compound & symmetry & system & measured & functional & remark & result \\
\hline
Nb3V3RhGa & R3 & - & - & MGGAC & - & density of states within about 0.2 eV of the Fermi level 1.050 states/eV per atom \\
Cu1 Sb2 Sr1 & P4/nmm, tetragonal & - & - & HSE & - & computed band gap 0.0 eV \\
Sr2ZnH6 & P-3m1 & - & - & DFT-LDA & - & hole mass (harmonic mean over directions) 0.342 m_e \\
TiZr2C2 & Immm & on the lattice of HfZr2C2 & - & GGA-PBEsol & - & density of states within about 0.2 eV of the Fermi level 0.543 states/eV per atom; shear modulus (Hill average) 95.56 GPa; Young's modulus (Hill average) 230.0 GPa; Poisson's ratio (Hill average) 0.204; longitudinal speed of sound in a polycrystal 6.761 km/s; transverse speed of sound in a polycrystal 4.125 km/s \\
Mg2 S4 Sn1 & Fd$\bar{3}$m, cubic & - & Mg2 S4 Sn1 (orthorhombic, Pnma): band gap 2.05 eV (approximate) & mTASK & - & computed band gap 1.7 eV \\
Pb1 Pd6 Sb1 & P4/mmm, tetragonal & - & - & TPSS & doubtful: it includes the strain energy of another functional's geometry & energy of formation -0.4 eV per atom \\
Fe2 Mn2 Ni3 Pt1 & I4mm, tetragonal & - & - & r²SCAN & doubtful: it relaxed to a cell whose proportions differ from the given one's by over 8% & lowest optical phonon at the zone centre (negative if imaginary) 113.8 cm⁻¹ \\
TaCoPtAl5 & Pmm2 & - & - & HSE & - & computed band gap 0.0 eV \\